We ran DFT-r2SCAN on SrNi5 (space group Cmcm) and found that its magnetic moment is 0.47 μB per atom.
When BaZrSnO5 (space group R-3m) is calculated with DFT-r2SCAN, the volume is 14.0 Å³ per atom.
We ran r2SCAN+rVV10 on TlSe-type InGaTe₂ (space group I4/mcm, no. 140) and found that its shear modulus is 17 GPa and its Young's modulus is 41 GPa.
When TaCrC (space group P4/mmm, no. 123) is calculated with DFT-r2SCAN, the largest atomic moment is 2.37 μB, the magnetisation is 0.00 T, the size of the spin polarisation at Fermi level is 0.00 % and the lead of parallel spins over the best other order is -235 meV per magnetic atom.
We ran DFT-r2SCAN on Zr₃PtB₃ (space group Cmcm, no. 63) and found that its volume is 13.5 Å³ per atom.
When CrP₂N₅ (space group C2/m, no. 12) is calculated with r2SCAN+rVV10, the volume is 12.1 Å³ per atom.
We ran r2SCAN+rVV10 on Mn₄HTe₂Br₃ (space group P3m1, no. 156) (remark: the magnetic order is undecided) and found that its largest atomic moment is 4.54 μB, its magnetisation is 0.00 T and its lead of parallel spins over the best other order is -108 meV per magnetic atom.
When Pb6S5 (space group C2/m) is calculated with r2SCAN+rVV10, the volume is 27.2 Å³ per atom.
When CsBiMoSe₅ (space group P2₁, no. 4) is calculated with DFT-r2SCAN, the formation energy is -0.69 eV per atom.
When Si₃BP₅ (space group C2/m, no. 12) is calculated with r2SCAN+rVV10, the volume is 17.2 Å³ per atom.
We ran DFT-r2SCAN on Y2MgO4 (space group Cmc21) and found that its volume is 12.4 Å³ per atom.
When GaNbO₃ (space group C2/m, no. 12) is calculated with DFT-r2SCAN, the density is 4.84 g/cm³, the energy above competing phases is 68 meV/atom and the cohesive energy is 5.87 eV/atom.
When CsLiCl₂ (space group P3₁21, no. 152) is calculated with PBE0, the calculated band gap is 7.19 eV.
When Mn7C (space group Cmcm) is calculated with DFT-r2SCAN (remark: the magnetic order is undecided), the largest atomic moment is 4.09 μB, the magnetisation is 0.35 T, the size of the spin polarisation at Fermi level is 13 % and the lead of parallel spins over the best other order is -212 meV per magnetic atom.
When Y₂In₃N₅ (space group P6₃/mmc, no. 194) is calculated with DFT-r2SCAN, the volume is 13.5 Å³ per atom.
When double perovskite SFWO is calculated with r2SCAN+U, the density is 6.69 g/cm³ and the energy above competing phases is -20 meV/atom.
We ran DFT-r2SCAN on BaSrIn₂Se₅ (space group Pca2₁, no. 29) and found that its volume is 31.0 Å³ per atom.
When TaNb2N5 (space group Cmcm) is calculated with r2SCANh, the calculated band gap is 1.77 eV.
When AgCuAl₂O₄ (space group P6̄m2, no. 187) is calculated with DFT-HSE06, the calculated least direct gap is 3.38 eV.
We ran r2SCAN+rVV10 on ScC3Bi4 (space group R-3m) and found that its volume is 22.5 Å³ per atom.
We ran r2SCAN+rVV10 on Zn₃NiS₅ (space group P2₁, no. 4) and found that its largest atomic moment is 1.35 μB, its magnetisation is 0.00 T and its lead of parallel spins over the best other order is -107 meV per magnetic atom.
We ran DFT-r2SCAN on Lu₂Fe₄GeSiC₂ (space group Pmma, no. 51) and found that its largest atomic moment is 1.85 μB, its magnetisation is 0.00 T, its size of the spin polarisation at Fermi level is 0.00 % and its lead of parallel spins over the best other order is -131 meV per magnetic atom.
When the (100) surface of AgGaI4 (space group I-4) is calculated with DFT-r2SCAN, the ionization energy is 6.60 eV.
We ran DFT-r2SCAN on VWSn2 (space group P2/c) and found that its largest atomic moment is 1.51 μB, its magnetisation is 0.00 T and its size of the spin polarisation at Fermi level is 0.00 %.